We ran r2SCAN+rVV10 on the reaction In-O + H2 → In-H + H-O of one molecule with one In-O bond in amorphous InGaZnO4 (at one 2.2 Å bond picked for a low transition state, with the attacked In bonded to 5 O, and the leaving O to 2 Zn and 2 In at angles of 103°, 104° and 105° to the bond, before the molecule comes) (remark: a learned potential made the glass) and found that its q_Bader(attacked In) is 1.90 e and its net Bader charge on the departing O is -1.26 e.
When the reaction Ru(cymene)(tmm)* → Ru(tmm)* + cymene* on Ru(0001) precovered with 5.0 H per nm² (1.59 nm² cell, cymene: p-cymene, tmm: trimethylenemethane) is calculated with rev-vdW-DF2 (remark: this method missed its lab check on clean surfaces' barriers; the search may have missed a lower arrangement of the layer; the saddle is mainly another motion than the bond's breaking), the activation energy from the adsorbed reactant is 0.90 eV.
When the gas-phase dissociation SbCl3(SMe2) → SbCl3 + Me2S is calculated with r2SCAN-D4//ωB97X-D3(BJ) (remark: not checked against measurements), the bond cleavage energy at 0 K is 0.44 eV.
We ran harmonic transition-state theory on RPBE//rev-vdW-DF2 on CH3OH* → CH3O* + H* on Ir(211) at a MeCp precoverage of 1.6 nm⁻² (in-plane cell area 1.82 nm²) and found that its base-10 logarithm of the forward reaction rate constant in s⁻¹ at 200 °C is 9.9, its base-10 logarithm of the forward reaction rate constant in s⁻¹ at 300 °C is 10.4, its base-10 logarithm of the forward reaction rate constant in s⁻¹ at 400 °C is 10.8 and its 300 °C reverse rate constant per site at unit coverages, log10(k/s⁻¹) is 3.9.
We ran ωB97M-V//ωB97X-D3(BJ) on gas-phase ligand exchange between RuOF4 and SiH2I2 to form RuOF3I and SiH2FI (remark: not checked against measurements) and found that its ΔH of reaction at 298 K is -129.9 kJ mol⁻¹, its reaction Gibbs energy Δ_rG at 100 °C and 1 bar is -136.5 kJ mol⁻¹, its reaction Gibbs energy Δ_rG at 200 °C and 1 bar is -138.4 kJ mol⁻¹, its reaction Gibbs energy Δ_rG at 300 °C and 1 bar is -140.3 kJ mol⁻¹ and its reaction Gibbs energy Δ_rG at 400 °C and 1 bar is -142.2 kJ mol⁻¹.
We ran ωB97X-D3(BJ) on the first-order saddle point on the gas-phase ligand-exchange pathway from BBr3 + TiCl4 to BBr2Cl + TiBrCl3 (singlet channel, step 2 out of 2) and found that its absolute value of the imaginary frequency is 115 cm⁻¹ and its Hirshfeld charge of the first reactant fragment is -0.06 e.
We ran BEEF-vdW on rev-vdW-DF2 geometries on an ordered monolayer of the sulfonic acid C4H10O3S (R-SO3H → RSO3* + H*, R = butyl, H* on a surface anion) on adsorbate-free β-phase Ga2O3(010) (4.37 molecules/nm², 3 per cell) (remark: not checked against measurements; the uncoated surface has a lower, rebuilt form) and found that its monolayer formation energy per molecule from the uncoated substrate and the vapor (negative values favorable) is -2.44 eV.
We ran ωB97M-V//ωB97X-D3(BJ) on the gas-phase dissociation PH(NEt2)2 → P(NEt2)2 + H (remark: not checked against measurements) and found that its bond cleavage energy at 0 K is 3.20 eV.
We ran HSE on substitutional Ag on the Ge site (AgGe) in rutile germanium oxide [P42/mnm] (N↑ − N↓ equivalent to 1 μB at q = 0 and 2 μB at q = -1) (remark: from an extrapolated curve; such barriers missed their lab check, and real ones can be far lower) and found that its classical barrier for hole capture at charge state -1 (configuration-coordinate diagram) is 0.10 eV.
We ran r2SCAN molecular dynamics on a primary knock-on fluorine atom in AlF3 (aluminum trifluoride) (α-AlF3, 2 Al neighbours, 176-atom supercell at 0 K, PKA direction ≈3° from [-1010], 78° from the closest bond direction, impact parameter 0.2 Å with the F atom 3.4 Å ahead, single trajectory at E_PKA = 20.6 eV) and found that its PKA kinetic energy at t = 29.85 fs is 0.40 eV, its PKA kinetic energy at t = 44.76 fs is 0.08 eV, its PKA kinetic energy at t = 67.89 fs is 1.06 eV, its PKA kinetic energy at t = 103.04 fs is 0.40 eV, its PKA kinetic energy at t = 152.35 fs is 0.12 eV and its PKA kinetic energy at t = 226.94 fs is 0.07 eV.
When substitutional Si on the Hf site paired with substitutional Si on the Hf site (SiHf–SiHf) in m-hafnium dioxide (charge -1, spin 1/2, about C1 symmetry, nucleus: O with 1 Si at 1.70 Å and 2 Hf at 2.11 to 2.15 Å, 1.7 Å from the atom with the most spin) is calculated with r2SCAN on HSE06 geometries (remark: this charge is never the stable one), the ¹⁷O C_Q is 2.20 MHz and the spin density integrated over the atom's Voronoi cell is 0.046 electrons.
We ran r²SCAN on a Zn atom (bonded to 3 O and 1 H; to 4 O without the defect; 1.80 Å from the defect) at an O vacancy holding one H (charge -1; as H on metal; the missing O was bonded to 1 In, 1 Ga and 2 Zn; nearest metals Ga at 1.9 Å, Zn at 2.1 Å, In at 2.4 Å, Zn at 2.6 Å and In at 3.3 Å) in amorphous multicomponent oxide with In, Ga and Zn cations in a mole ratio of 1:1:4 (remark: such values missed their lab check; a learned potential made the glass; it may ionize in a larger cell; metals trap two of the electrons, and in HSE06 such forms are almost never as stable as charge +1) and found that its ⁶⁷Zn quadrupolar coupling constant C_Q is -24.2 MHz and its asymmetry parameter η of the electric field gradient tensor is 0.81.
We ran r2SCAN on HSE06 geometries on substitutional Si on the B site paired with a missing B atom (SiB–VB) in c-boron nitride (q = 0, S = 1, approx. Cs point group) and found that its total boron spin population is -0.05 electrons, its total nitrogen spin population is 2.05 electrons and its total silicon spin population is 0.00 electrons.
We ran r²SCAN on an In atom (bonded to 5 O; 3.95 Å from the defect) at interstitial H (charge +1; as a hydroxyl; nearest metals Ga at 2.4 Å, Ga at 2.6 Å, In at 2.7 Å, Ga at 2.8 Å and Ga at 3.0 Å) in amorphous multicomponent oxide with In, Ga and Zn cations in a mole ratio of 2:3:1 (remark: not checked against measurements; a learned potential made the glass; without the cell's charged background, about 0.2 eV higher per unit of positive charge; with the core hole its sign may differ) and found that its ΔE_B(In 1s, initial state) with respect to the pristine-film In average is 0.28 eV and its In 1s binding energy shift in the initial-state approximation, relative to the same atom without the defect is -0.12 eV.
When substitutional N paired with an interstitial Ni atom (N_Si–Ni_i) in silicon-I (N↑ − N↓ equivalent to 1 μB at q = 0 and 0 μB at q = -1) is calculated with HSE06 + one-dimensional multiphonon theory (remark: other routes probably dominate; such values missed their lab check badly, and real capture can be far faster), the electron capture cross section by direct multiphonon emission at 300 K for the defect in charge state 0 is 7.4e-22 cm², the electron capture cross section by direct multiphonon emission at 150 K for the defect in charge state 0 is 4.1e-24 cm², the electron capture cross section by direct multiphonon emission at 450 K for the defect in charge state 0 is 1.9e-20 cm², the electron capture coefficient C_n at 300 K by direct multiphonon capture, initial charge state 0 is 1.5e-14 cm³/s and the apparent activation energy for thermally activated electron capture, from σ_n(T) near 300 K, capture at charge 0 is 0.21 eV.
When vacancy-assisted In migration in Nb2N (diniobium nitride) [P-31m] (Nb-site substitutional–vacancy pair, vacancy also on the Nb site) is calculated with RPBE on r2SCAN geometries (remark: the same calculation in r2SCAN missed its lab check), the activation energy of diffusion at a fixed vacancy concentration is 2.84 eV.
We ran r²SCAN on an O atom (bonded to 2 In, 1 Ga and 1 Zn; 3.78 Å from the defect) at an O vacancy (charge 0; the missing O was bonded to 3 In; nearest metals In at 1.5 Å, In at 2.3 Å, In at 2.8 Å, In at 3.8 Å and In at 3.9 Å) in amorphous multicomponent oxide with In, Ga and Zn cations in a mole ratio of 4:1:1 (remark: not checked against measurements; a learned potential made the glass; includes a lasting rearrangement of the glass; with the core hole its sign may differ) and found that its ΔE_B(O 1s, initial state) with respect to the pristine-film O average is -0.08 eV and its O 1s binding energy shift in the initial-state approximation, relative to the same atom without the defect is 0.01 eV.
We ran PBEsol on rescaled r2SCAN geometries on mode I cleavage on (100) in BP (boron phosphide) [F-43m] (cleaved between atomic layers 1.13 Å apart, one surface P-terminated and the other B-terminated) (remark: not checked against measurements; may depend on the slab's thickness) and found that its Griffith work of fracture after relaxation in a 1×1 in-plane cell (both fracture surfaces together) is 7.09 J/m^2 and its unrelaxed work of separation (both surfaces combined) is 8.01 J/m^2.
We ran r2SCAN+rVV10 on the reaction Hf-O + HCl → Hf-Cl + H-O of one molecule with one Hf-O bond in amorphous HfAl2O5 network (one 2.27 Å bond picked as representative, attacked Hf with 7 O and leaving O with 3 Al + 1 Hf at 79°/100°/125° to the bond, unexposed site) (remark: a learned potential made the glass) and found that its q_Bader(attacked Hf) is 2.63 e and its net Bader charge on the departing O is -1.60 e.
We ran HSE06 on r2SCAN+rVV10 geometries on Hf0.5Zr0.5O2 (polar orthorhombic Pca2₁) doped with Er on 6.25% of the cation sublattice and charge-balanced by vacancies on 1.56% of O sites (film orientation (111), biaxial strain +2%, one Hf15Zr15Er2O63 SQS, switching path: uniform, via Pbcm, oxygen through the cation planes) (remark: 4f levels left out) and found that its calculated electronic band gap (at the transition state) is 4.9 eV.
We ran G0W0@ωB97X-D3(BJ)//ωB97X-D3(BJ) on gaseous InMe(OtBu) (name: (tert-butoxo)(methyl)indium) (remark: not checked against measurements) and found that its binding energy of the occupied level numbered 19 from the HOMO, degenerate sets counted once is 24.6 eV and its binding energy of the occupied level numbered 20 from the HOMO, degenerate sets counted once is 29.3 eV.
We ran r2SCAN+rVV10 on rescaled r2SCAN geometries on F trapped at a vacancy of N in NbN [P-6m2] (F next to 6 Nb and 8 N) (remark: not checked against measurements) and found that its interstitial F–vacancy binding energy without zero-point correction (positive = attractive) is 3.90 eV and its vacancy trap binding energy for the fluorine interstitial (attraction positive, r2SCAN ZPVE included) is 3.95 eV.
We ran HSE on substitutional Sb on the Ba site (SbBa) in rhombohedral barium titanium oxide (remark: the host's gap is unsure) and found that its (3+/1+) defect level above the top of the valence band is 1.06 eV and its (3+/1+) defect level below the bottom of the conduction band is 3.10 eV.
When an extra Ir atom in hydrogenated amorphous silicon carbide (SiC:H) with 42% H (total cell charge 0, mean over cells of the lowest-energy site) is calculated with PBEsol on r2SCAN geometries (remark: not checked against measurements; the glass is a bond-switching model; charge or spin leaves the guest in some cells), the solution energy with bulk iridium as the reference state is 0.98 eV and the solution energy referenced to the isolated Ir atom is -7.39 eV.